Computed values

Calculations on a two-dimensional structure of cupric selenide (P4/nmm) (1 layer) with PBE+D3(BJ) yield a mean nearest-neighbour distance of 2.436 Å, a height difference Δz between the highest and lowest atoms of 3.274 Å and an a of 3.608 Å.
With GGA-PBEsol, we obtain for the (001) surface of Co2GeSi (P21) (4.5 Å film) a mean nearest-neighbour distance of 2.268 Å, a separation of the film's two opposite outermost atomic planes of 3.673 Å and a shortest interatomic distance of 2.201 Å.
With PBE+D3(BJ), we obtain for a sheet of WMo2ReS8 (Pm) (2 layers) a mean nearest-neighbour distance of 2.400 Å, a height difference Δz between the highest and lowest atoms of 9.207 Å and an average spacing between neighboring layers of 6.025 Å.
With DFT-LDA, we obtain for the (11-20) surface plane of AlBAs$_{2}$ (R3m) (12.8 Å film) a mean nearest-neighbour distance of 2.138 Å, a separation of the film's two opposite outermost atomic planes of 11.97 Å and a shortest interatomic distance of 2.032 Å.